First-principles data

In3Zr4SnTe4 in P-42m, partner: SrTiO3(001) by r²SCAN+rVV10 => r2SCAN+rVV10 work of adhesion to SrTiO$_{3}$(001) 0.55 J m⁻²